With r²SCAN, we obtain for diffusion of Zn along the (11-22)[1-100] symmetric tilt GB in hcp Ru (remark: this method missed its lab check) a segregation energy, E_seg, with respect to the most stable bulk site in Ru (negative for attraction) of -0.35 eV.